DFT results

La8AgAl2 (space group Immm, No. 71) by r²SCAN => electron occupation of the 3p subshell per aluminum atom 2.0, centre of gravity of the occupied Al 3p states with respect to the Fermi energy -1.42 eV